Calculated properties

MgBeZn2S4 (R3m, #160)
functional: LDA+U
electron effective mass: 0.42 electron masses

CsRb2MgI5 (Immm, #71)
functional: TASK
electron effective mass: 0.76 electron masses

CaOBr (C2/m)
functional: rVV10
remark: doubtful
electron effective mass: 1.27 electron masses

BaHN (Pnma, #62)
functional: DFT (PBEsol)
electron effective mass: 0.44 electron masses

Cu2SiTe3 (Cmc2_1, #36)
functional: DFT (PBEsol)
remark: doubtful: the gap is so narrow that the bands may be inverted
electron effective mass: 0.34 electron masses

AlB3P3As (Pm)
functional: GFN1-xTB (tight binding)
electron effective mass: 0.12 electron masses

Na3ScP2O8 (C2/m)
functional: r²SCAN+D3(BJ)-ATM
remark: doubtful
electron effective mass: 3.04 electron masses

Sn2Pb3GeTe6 (P1, #1)
functional: hybrid DFT (HSE06)
remark: doubtful
electron effective mass: 0.18 electron masses

AuRhS2 (R-3m, #166)
functional: hybrid DFT (HSE06)
electron effective mass: 0.37 electron masses

CsSbTe2 (R-3m)
functional: MVS
electron effective mass: 0.22 electron masses

ordered Ba0.5Ca0.5HN (I4_1md, #109)
functional: TASK
electron effective mass: 0.45 electron masses

In3Al3NP5 (P3m1, #156)
functional: hybrid DFT (HSE06)
electron effective mass: 0.16 electron masses

ordered Sr0.8Ba0.2Te (I4/mmm, #139)
functional: DFT (r2SCAN)
electron effective mass: 0.38 electron masses

ZrSi4C5 (I-4, #82)
functional: HSEsol
electron effective mass: 1.07 electron masses

Na2AuCl (Fm-3m, #225)
functional: DFT (PBEsol)
electron effective mass: 0.27 electron masses

K2SnH6 (P-3m1, #164)
functional: DFT (PBEsol)
electron effective mass: 0.38 electron masses

PbSi5C6 (Pmm2, #25)
functional: HISS
remark: doubtful
electron effective mass: 0.29 electron masses

CdGeTeO6 (P312)
functional: LAK
electron effective mass: 0.28 electron masses

Cs2SrSe2O8 (R-3m, #166)
functional: DFT (PBEsol)
electron effective mass: 0.50 electron masses

Si2ClF5 (I4mm, #107)
functional: hybrid DFT (HSE06)
electron effective mass: 1.11 electron masses

RbCdIrI4Cl2 (C2)
functional: DFT (PBEsol)
electron effective mass: 1.58 electron masses

ordered SiTe1.5S0.5 (C2, #5)
functional: DFT-LDA
electron effective mass: 0.65 electron masses

Ag2CuGaF6 (C2/m)
functional: MGGAC
electron effective mass: 0.92 electron masses

Zn7S6Se (R3m, #160)
functional: DFT (PBEsol)
electron effective mass: 0.16 electron masses